DFT results

SnZrCl6 (R-3), +1.6% uniaxial strain along [0001] by GLLB-SC -> computed band gap 3.9 eV
double perovskite NaLa₂TaO₆, -1.6% biaxial strain in the (010) plane by HSE12s+SOC -> computed band gap 5.9 eV